First-principles data

amorphous TiO2 network, one He atom, at the saddle point of the hop through one cell's limiting aperture, centered 1.77 Å from the closest atom of the undeformed glass, nearest contact He–O 2.03 Å / r²SCAN+rVV10 (remark: a learned potential made the glass; what the saddle joins is unconfirmed; the barrier is only a lower bound for its path) / Bader topological charge of He: -0.04 e / maximum host-atom displacement: 0.31 angstrom / glass deformation energy E_def: 0.33 eV